InGa2AlSb4 [Pmm2, No. 25] (under biaxial strain of -2.25% in the (100) plane, other dimensions fixed) was studied in DFT-PBEsol, where its avg. NN distance r_NN equals 2.636 Å, its shortest center-to-vertex distance in the Sb coordination polyhedron equals 2.616 Å and its first-shell Sb bond distance (max.) equals 2.755 Å.
Within DFT (r2SCAN), zinc-blende CdSe [F-43m] (on the lattice of HgSe) is found to have an avg. NN distance r_NN of 2.682 Å and an average nearest-neighbor distance at the 4-coordinate Cd site of 2.682 Å.
WMo [Cmmm, No. 65] (+3% [100]/[001] shear strain) was studied in DFT-PBEsol, where its avg. NN distance r_NN equals 2.679 Å, its shortest center-to-vertex distance in the W coordination polyhedron equals 2.679 Å and its first-shell W bond distance (max.) equals 2.756 Å.
Within DFT-PBE, Sr2TiSnO6 [I4/m, No. 87] (+3% strain along [110], no Poisson relaxation) is found to have an avg. NN distance r_NN of 2.132 Å, a shortest center-to-vertex distance in the Sr coordination polyhedron of 2.654 Å and a first-shell Sr bond distance (max.) of 3.133 Å.
Within DFT-PBE, a nanosheet of GeSe (under an in-plane biaxial strain of +2%) is found to have an avg. NN distance r_NN of 2.536 Å, a thickness excluding van der Waals radii of 2.559 Å, a shortest center-to-vertex distance in the Se coordination polyhedron of 2.536 Å and a first-shell Se bond distance (max.) of 2.679 Å.
HfSiC2 [P63mc, No. 186] (using the TiSiC2 cell parameters) was studied in DFT-PBEsol, where its avg. NN distance r_NN equals 1.894 Å and its average nearest-neighbor distance at the 4-coordinate Hf site equals 2.052 Å.
Within DFT-PBEsol, ReO3-type AlF3 (under biaxial strain of -3% in the (001) plane, other dimensions fixed) is found to have an avg. NN distance r_NN of 1.772 Å, a shortest center-to-vertex distance in the F coordination polyhedron of 1.759 Å and a first-shell F bond distance (max.) of 1.813 Å.
MgCdHF3 [Cmcm] (on the lattice of MgZnHF3) was studied in DFT-PBEsol, where its avg. NN distance r_NN equals 1.830 Å and its average distance from the Cd site to its first coordination shell equals 1.702 Å.